Relaxed structures from a DFT study of these cases, among others:
- the reaction HF(g) → HF(surface, split or whole) on a rearranged form of amorphous InGaZnO4 with OH, after adsorbing 0.9 HF per nm²
- the removal of one surface atom as H2O(g) on a rearranged form of amorphous InGaZnO4 with OH, after adsorbing 0.9 HF per nm²
- the reaction HF(g) → HF(surface, split or whole) on a rearranged form of amorphous InGaZnO4 with OH, after adsorbing 1.7 HF per nm²
- the removal of one surface atom as ZnF2(g) on a rearranged form of amorphous InGaZnO4 with OH, after adsorbing 1.7 HF per nm²
- the removal of one surface atom as H2O(g) on a rearranged form of amorphous InGaZnO4 with OH, after adsorbing 1.7 HF per nm²
- the reaction HF(g) → HF(surface, split or whole) on a rearranged form of amorphous InGaZnO4 with OH, after adsorbing 3.4 HF per nm²
- the removal of one surface atom as InF3(g) on a rearranged form of amorphous InGaZnO4 with OH, after adsorbing 3.4 HF per nm²
- the removal of one surface atom as GaF3(g) on a rearranged form of amorphous InGaZnO4 with OH, after adsorbing 3.4 HF per nm²

They can include metastable forms and reference structures, such as a clean host or a free molecule. Learned potentials proposed many of the starting structures, and made any amorphous part.

The surface at one coverage (FGa12H15In12O55Zn12), relaxed in r2SCAN+rVV10 with the first 49 atoms held:
107
Lattice="10.829 0 0 0.3179 10.7511 0 0 0 32" pbc="T T F"
H 6.159 1.301 2.038
H 9.985 6.903 2
O 6.706 1.677 2.732
H 1.831 8.44 2.737
O 10.09 6.826 2.95
O 8.868 9.608 3.05
H 6.772 5.285 3.134
O 2.513 8.651 3.381
H 3.297 10.146 3.561
Zn 3.717 7.121 3.902
Zn 6.086 3.032 4.03
O 6.423 4.947 3.963
O 2.601 5.678 4.016
In 7.698 0.346 4.124
Zn 0.766 6.134 4.088
Ga 9.493 8.29 4.071
O 3.888 10.652 4.162
O 5.386 7.717 4.442
O 4.489 2.702 5.114
O 0.259 7.92 5.051
O 1.716 3.176 5.243
Zn 1.709 9.127 5.236
Ga 4.83 9.322 5.173
O 7.258 2.042 5.269
In 2.622 1.39 5.402
H 9.552 5.044 5.396
O 10.501 5.272 5.447
O 6.345 10.305 5.376
O 8.415 7.617 5.45
In 3.377 4.463 5.578
In 6.727 6.307 5.645
O 9.246 10.389 5.787
O 0.994 0.127 5.881
O 3.435 8.629 6.243
In 5.629 1.426 6.6
O 8.09 4.944 6.619
O 4.987 5.459 6.582
Ga 10.218 0.599 6.681
O 9.913 2.411 6.734
Zn 8.079 2.971 6.749
In 10.23 7.105 6.838
In 7.68 9.351 6.783
In 0.573 3.853 6.89
O 3.678 0.929 7.12
O 2.184 5.177 7.183
Zn 4.381 7.154 7.381
O 6.287 7.765 7.385
O 6.467 2.804 7.964
Zn 2.419 8.977 7.968
O 0.569 8.543 7.796
O 6.581 0.109 7.972
O 1.412 2.162 8.122
Zn 5.787 4.629 8.204
O 10.408 5.44 8.202
O 8.807 8.283 8.338
O 9.81 0.319 8.505
Ga 2.856 1.176 8.734
Ga 8.744 4.934 8.744
O 3.29 7.395 8.903
Ga 10.267 9.297 9.073
In 2.409 5.436 9.238
O 7.143 5.716 9.19
Ga 7.179 7.579 9.17
In 7.253 1.377 9.397
In 10.634 2.16 9.401
O 8.729 3.047 9.427
O 2.844 10.224 9.383
O 4.336 4.645 9.509
O 6 8.758 10.03
Zn 4.119 8.677 10.165
O 3.51 1.945 10.265
O 0.999 3.907 10.293
Ga 4.678 3.306 10.679
O 11.048 9.185 10.691
O 7.907 0.027 10.824
O 6.406 2.739 10.863
O 9.18 5.076 10.863
O 8.205 7.829 10.999
O 1.78 6.163 11.132
O 0.299 1.203 11.157
Zn 1.83 10.242 11.179
Ga 7.981 3.643 11.307
H 2.029 7.08 11.392
Ga 7.165 9.359 11.379
Ga 0.176 5.195 11.524
O 2.947 8.602 11.716
In 1.921 2.51 11.759
Zn 9.406 0.597 11.961
Ga 8.406 6.436 12.217
Zn 10.321 8.327 12.186
O 3.692 3.727 12.26
H 3.465 4.666 12.291
O 7.158 5.009 12.393
O 8.882 2.482 12.451
H 3.422 8.724 12.545
O 2.366 0.663 12.658
O 10.245 6.516 12.676
H 3.306 0.507 12.806
H 9.704 2.908 12.761
O 0.538 3.834 12.882
O 6.277 9.601 12.922
O 9.902 9.893 13.222
H 6.749 4.868 13.251
H 6.533 8.861 13.493
F 7.738 7.32 13.682
H 0.674 4.182 13.77
H 9.234 9.788 13.905

The surface at one coverage (F2Ga12H16In12O55Zn12), relaxed in r2SCAN+rVV10 with the first 49 atoms held:
109
Lattice="10.829 0 0 0.3179 10.7511 0 0 0 32" pbc="T T F"
H 6.159 1.301 2.038
H 9.985 6.903 2
O 6.706 1.677 2.732
H 1.831 8.44 2.737
O 10.09 6.826 2.95
O 8.868 9.608 3.05
H 6.772 5.285 3.134
O 2.513 8.651 3.381
H 3.297 10.146 3.561
Zn 3.717 7.121 3.902
Zn 6.086 3.032 4.03
O 6.423 4.947 3.963
O 2.601 5.678 4.016
In 7.698 0.346 4.124
Zn 0.766 6.134 4.088
Ga 9.493 8.29 4.071
O 3.888 10.652 4.162
O 5.386 7.717 4.442
O 4.489 2.702 5.114
O 0.259 7.92 5.051
O 1.716 3.176 5.243
Zn 1.709 9.127 5.236
Ga 4.83 9.322 5.173
O 7.258 2.042 5.269
In 2.622 1.39 5.402
H 9.552 5.044 5.396
O 10.501 5.272 5.447
O 6.345 10.305 5.376
O 8.415 7.617 5.45
In 3.377 4.463 5.578
In 6.727 6.307 5.645
O 9.246 10.389 5.787
O 0.994 0.127 5.881
O 3.435 8.629 6.243
In 5.629 1.426 6.6
O 8.09 4.944 6.619
O 4.987 5.459 6.582
Ga 10.218 0.599 6.681
O 9.913 2.411 6.734
Zn 8.079 2.971 6.749
In 10.23 7.105 6.838
In 7.68 9.351 6.783
In 0.573 3.853 6.89
O 3.678 0.929 7.12
O 2.184 5.177 7.183
Zn 4.381 7.154 7.381
O 6.287 7.765 7.385
O 6.467 2.804 7.964
Zn 2.419 8.977 7.968
O 0.558 8.547 7.803
O 6.641 0.131 8.023
O 1.405 2.139 8.09
Zn 5.905 4.633 8.161
O 10.431 5.439 8.197
O 8.782 8.28 8.449
O 9.829 0.309 8.518
Ga 2.825 1.144 8.716
O 3.351 7.419 8.917
Ga 7.128 7.54 9.028
Ga 8.934 4.926 9.12
Ga 10.287 9.303 9.102
In 2.482 5.433 9.229
O 7.238 5.721 9.267
In 10.663 2.169 9.397
O 8.824 3.07 9.389
O 2.856 10.192 9.396
In 7.338 1.466 9.457
O 4.41 4.621 9.471
O 3.417 1.921 10.246
O 6.131 8.522 10.206
Zn 4.189 8.667 10.195
O 1.119 3.906 10.31
Ga 4.601 3.253 10.639
O 11.024 9.104 10.73
O 7.941 0.025 10.927
H 6.757 5.332 10.857
O 9.496 5.45 10.887
O 6.285 2.611 10.956
O 1.802 6.276 11.046
O 0.277 1.225 11.172
Zn 1.792 10.19 11.175
H 2.097 7.156 11.38
Ga 0.383 5.209 11.532
Ga 7.121 9.416 11.515
O 3 8.606 11.72
In 1.928 2.462 11.801
O 6.855 5.249 11.839
Zn 9.393 0.755 12.03
O 8.248 8.027 12.074
O 3.699 3.637 12.266
Ga 8.475 6.21 12.257
Zn 10.133 8.581 12.317
Ga 7.115 3.461 12.393
H 3.483 8.747 12.542
O 8.7 2.549 12.608
O 5.775 10.03 12.574
O 2.302 0.578 12.694
H 3.245 0.371 12.756
O 0.597 3.874 12.911
O 10.494 6.687 12.892
H 9.398 3.118 12.968
H 4.285 3.477 13.029
H 5.729 0.061 13.065
O 10.16 10.189 13.405
F 5.962 3.172 13.726
F 8.504 5.097 13.711
H 0.839 4.186 13.788
H 10.544 6.511 13.837
H 11 10.4 13.825

The surface at one coverage (F4Ga12H18In12O55Zn12), relaxed in r2SCAN+rVV10 with the first 49 atoms held:
113
Lattice="10.829 0 0 0.3179 10.7511 0 0 0 32" pbc="T T F"
H 6.159 1.301 2.038
H 9.985 6.903 2
O 6.706 1.677 2.732
H 1.831 8.44 2.737
O 10.09 6.826 2.95
O 8.868 9.608 3.05
H 6.772 5.285 3.134
O 2.513 8.651 3.381
H 3.297 10.146 3.561
Zn 3.717 7.121 3.902
Zn 6.086 3.032 4.03
O 6.423 4.947 3.963
O 2.601 5.678 4.016
In 7.698 0.346 4.124
Zn 0.766 6.134 4.088
Ga 9.493 8.29 4.071
O 3.888 10.652 4.162
O 5.386 7.717 4.442
O 4.489 2.702 5.114
O 0.259 7.92 5.051
O 1.716 3.176 5.243
Zn 1.709 9.127 5.236
Ga 4.83 9.322 5.173
O 7.258 2.042 5.269
In 2.622 1.39 5.402
H 9.552 5.044 5.396
O 10.501 5.272 5.447
O 6.345 10.305 5.376
O 8.415 7.617 5.45
In 3.377 4.463 5.578
In 6.727 6.307 5.645
O 9.246 10.389 5.787
O 0.994 0.127 5.881
O 3.435 8.629 6.243
In 5.629 1.426 6.6
O 8.09 4.944 6.619
O 4.987 5.459 6.582
Ga 10.218 0.599 6.681
O 9.913 2.411 6.734
Zn 8.079 2.971 6.749
In 10.23 7.105 6.838
In 7.68 9.351 6.783
In 0.573 3.853 6.89
O 3.678 0.929 7.12
O 2.184 5.177 7.183
Zn 4.381 7.154 7.381
O 6.287 7.765 7.385
O 6.467 2.804 7.964
Zn 2.419 8.977 7.968
O 0.592 8.499 7.813
O 6.559 0.108 8.113
O 1.37 2.183 8.14
Zn 5.795 4.647 8.206
O 10.408 5.448 8.184
O 8.816 8.318 8.342
O 9.929 0.268 8.488
Ga 2.794 1.193 8.708
H 6.351 10.227 8.703
Ga 8.786 4.939 8.866
O 3.338 7.475 8.912
Ga 10.306 9.278 9.105
In 2.352 5.519 9.213
O 7.144 5.741 9.187
Ga 7.215 7.589 9.215
O 8.741 3.076 9.339
In 10.559 2.132 9.389
O 2.85 10.248 9.434
O 4.301 4.783 9.476
In 7.047 1.726 9.688
O 6.08 9.02 9.744
O 3.467 2.164 10.134
Zn 4.191 8.766 10.09
O 1.061 4.033 10.3
H 4.14 1.564 10.54
F 5.437 0.692 10.649
H 1.103 7.509 10.622
O 0.323 9.075 10.687
O 8.044 0.234 10.762
O 9.231 5.183 10.818
O 1.415 6.578 10.764
O 6.49 3.342 11.046
O 8.001 7.969 11.004
Ga 4.925 4.315 11.088
O 0.282 1.307 11.195
Ga 7.115 9.68 11.2
Zn 1.762 10.365 11.223
Ga 0.158 5.375 11.471
In 1.921 2.675 11.706
Ga 8.062 4.029 11.689
F 5.283 5.833 12.042
O 4.136 8.602 12.005
Zn 9.391 0.769 12.067
O 3.664 3.752 12.36
Ga 8.508 6.922 12.423
O 2.496 0.812 12.46
H 3.287 8.684 12.506
H 4.918 9.058 12.47
O 8.963 2.677 12.572
Zn 10.813 8.539 12.588
H 3.423 0.652 12.67
O 10.305 6.708 12.703
H 6.612 5.572 12.834
O 6.261 9.736 12.809
H 9.814 3.056 12.868
O 0.585 4.062 12.86
O 7.576 5.37 12.935
F 1.835 9.024 12.861
H 3.594 4.441 13.029
O 9.919 10.087 13.314
H 6.74 9.134 13.408
H 0.674 4.438 13.742
F 8.043 8.026 13.81
H 9.13 9.802 13.791

The surface at one coverage (F6Ga12H20In12O55Zn12), relaxed in r2SCAN+rVV10 with the first 49 atoms held:
117
Lattice="10.829 0 0 0.3179 10.7511 0 0 0 32" pbc="T T F"
H 6.159 1.301 2.038
H 9.985 6.903 2
O 6.706 1.677 2.732
H 1.831 8.44 2.737
O 10.09 6.826 2.95
O 8.868 9.608 3.05
H 6.772 5.285 3.134
O 2.513 8.651 3.381
H 3.297 10.146 3.561
Zn 3.717 7.121 3.902
Zn 6.086 3.032 4.03
O 6.423 4.947 3.963
O 2.601 5.678 4.016
In 7.698 0.346 4.124
Zn 0.766 6.134 4.088
Ga 9.493 8.29 4.071
O 3.888 10.652 4.162
O 5.386 7.717 4.442
O 4.489 2.702 5.114
O 0.259 7.92 5.051
O 1.716 3.176 5.243
Zn 1.709 9.127 5.236
Ga 4.83 9.322 5.173
O 7.258 2.042 5.269
In 2.622 1.39 5.402
H 9.552 5.044 5.396
O 10.501 5.272 5.447
O 6.345 10.305 5.376
O 8.415 7.617 5.45
In 3.377 4.463 5.578
In 6.727 6.307 5.645
O 9.246 10.389 5.787
O 0.994 0.127 5.881
O 3.435 8.629 6.243
In 5.629 1.426 6.6
O 8.09 4.944 6.619
O 4.987 5.459 6.582
Ga 10.218 0.599 6.681
O 9.913 2.411 6.734
Zn 8.079 2.971 6.749
In 10.23 7.105 6.838
In 7.68 9.351 6.783
In 0.573 3.853 6.89
O 3.678 0.929 7.12
O 2.184 5.177 7.183
Zn 4.381 7.154 7.381
O 6.287 7.765 7.385
O 6.467 2.804 7.964
Zn 2.419 8.977 7.968
O 0.597 8.48 7.81
O 6.553 0.096 8.107
Zn 5.703 4.62 8.24
O 10.398 5.432 8.185
O 1.517 2.249 8.352
O 8.792 8.316 8.358
O 9.995 0.272 8.509
H 6.37 10.214 8.735
Ga 2.979 1.201 8.785
Ga 8.729 4.935 8.822
O 3.35 7.45 8.932
Ga 10.296 9.258 9.079
In 2.268 5.502 9.23
O 7.066 5.74 9.152
Ga 7.149 7.601 9.226
O 8.694 3.078 9.318
In 10.555 2.192 9.436
O 2.836 10.243 9.399
O 4.135 4.571 9.457
In 6.825 1.782 9.689
O 4.523 1.59 9.821
O 6.081 9.116 9.818
Zn 4.189 8.767 10.114
O 0.969 4 10.454
H 1.014 7.513 10.601
H 4.23 1.306 10.708
O 0.266 9.006 10.68
O 9.154 5.217 10.77
O 1.334 6.578 10.752
O 7.735 0.433 10.866
O 6.379 3.379 11.049
O 7.903 7.856 11.012
Zn 1.583 10.441 10.962
Ga 4.766 4.239 11.104
O 0.111 1.293 11.271
Ga 7.276 9.585 11.352
Ga 10.868 5.431 11.489
F 2.761 1.041 11.599
Ga 7.951 4.11 11.626
F 5.063 5.779 12.028
O 3.997 8.653 12.034
In 1.539 2.711 12.082
Zn 9.186 0.877 12.209
O 3.486 3.623 12.333
Ga 8.43 6.963 12.525
H 3.184 8.975 12.476
H 4.832 9.08 12.465
F 9.056 9.692 12.545
O 8.732 2.775 12.605
O 10.231 6.786 12.693
Zn 10.827 8.623 12.678
H 6.48 5.628 12.786
F 1.717 9.631 12.822
O 6.145 9.696 12.789
O 7.438 5.415 12.889
O 0.332 4.237 13.004
H 9.455 3.134 13.143
H 3.527 4.246 13.068
H 6.584 9.231 13.52
H 2.045 0.871 13.883
H 0.427 4.683 13.852
F 10.04 0.792 14.021
O 1.507 1.667 14.004
F 7.889 7.879 14.004
H 0.55 1.3 14.097
O 10.45 8.99 14.682
H 10.36 9.97 14.651
H 9.538 8.656 14.757

The surface at one coverage (F8Ga12H22In12O55Zn12), relaxed in r2SCAN+rVV10 with the first 49 atoms held:
121
Lattice="10.829 0 0 0.3179 10.7511 0 0 0 32" pbc="T T F"
H 6.159 1.301 2.038
H 9.985 6.903 2
O 6.706 1.677 2.732
H 1.831 8.44 2.737
O 10.09 6.826 2.95
O 8.868 9.608 3.05
H 6.772 5.285 3.134
O 2.513 8.651 3.381
H 3.297 10.146 3.561
Zn 3.717 7.121 3.902
Zn 6.086 3.032 4.03
O 6.423 4.947 3.963
O 2.601 5.678 4.016
In 7.698 0.346 4.124
Zn 0.766 6.134 4.088
Ga 9.493 8.29 4.071
O 3.888 10.652 4.162
O 5.386 7.717 4.442
O 4.489 2.702 5.114
O 0.259 7.92 5.051
O 1.716 3.176 5.243
Zn 1.709 9.127 5.236
Ga 4.83 9.322 5.173
O 7.258 2.042 5.269
In 2.622 1.39 5.402
H 9.552 5.044 5.396
O 10.501 5.272 5.447
O 6.345 10.305 5.376
O 8.415 7.617 5.45
In 3.377 4.463 5.578
In 6.727 6.307 5.645
O 9.246 10.389 5.787
O 0.994 0.127 5.881
O 3.435 8.629 6.243
In 5.629 1.426 6.6
O 8.09 4.944 6.619
O 4.987 5.459 6.582
Ga 10.218 0.599 6.681
O 9.913 2.411 6.734
Zn 8.079 2.971 6.749
In 10.23 7.105 6.838
In 7.68 9.351 6.783
In 0.573 3.853 6.89
O 3.678 0.929 7.12
O 2.184 5.177 7.183
Zn 4.381 7.154 7.381
O 6.287 7.765 7.385
O 6.467 2.804 7.964
Zn 2.419 8.977 7.968
O 0.53 8.567 7.806
O 6.724 0.158 7.999
Zn 5.782 4.592 8.169
O 10.482 5.471 8.181
O 1.397 2.272 8.254
O 8.773 8.131 8.348
O 9.871 0.309 8.561
Ga 8.828 4.932 8.741
Ga 2.859 1.27 8.754
O 3.301 7.393 8.924
Ga 7.117 7.47 9.032
O 8.855 3.106 9.068
Ga 10.162 9.263 9.098
In 2.279 5.438 9.202
O 2.709 10.337 9.246
O 4.218 4.611 9.348
O 7.145 5.637 9.251
In 7.456 1.504 9.393
In 10.613 2.134 9.576
O 6.131 8.312 10.323
O 3.596 1.919 10.378
O 0.978 3.864 10.425
F 8.548 9.778 10.355
Zn 4.214 7.881 10.543
Ga 4.654 3.431 10.638
H 1.004 7.33 10.635
O 11.042 8.798 10.648
O 9.21 5.22 10.748
O 1.337 6.402 10.779
Zn 1.721 9.979 10.812
H 5.32 0.689 10.922
O 6.466 3.206 10.907
O 6.28 0.526 10.998
F 8.849 1.488 11.06
O 0.72 1.069 11.323
Ga 7.655 4.565 11.445
Ga 10.891 5.244 11.549
Ga 7.013 9.464 11.468
F 3.086 8.952 11.733
F 4.358 6.439 11.825
H 10.829 0.848 11.945
In 2.027 2.745 11.901
H 5.716 6.078 12.101
O 3.75 3.961 12.197
H 3.746 4.943 12.234
Zn 10.023 8.427 12.238
O 6.669 5.847 12.376
Zn 7.063 1.921 12.519
O 8.1 8.453 12.582
O 5.59 9.739 12.849
O 8.137 3.52 12.948
O 0.446 3.901 12.93
O 10.546 6.642 12.854
H 9.082 3.363 13.073
F 10.56 10.104 13.169
H 5.589 10.681 13.19
H 8.91 0.055 13.432
F 5.395 1.465 13.45
H 2.683 9.454 13.393
Ga 7.362 7.094 13.544
O 8.011 0.477 13.566
O 2.781 1.684 13.583
H 3.77 1.707 13.609
H 9.982 6.388 13.605
H 5.597 9.091 13.597
H 2.47 0.73 13.77
H 0.583 4.251 13.817
H 1.317 10.01 13.881
O 2.281 10.063 14.037
H 7.641 0.153 14.39
F 5.991 7.792 14.459
F 8.558 6.343 14.61
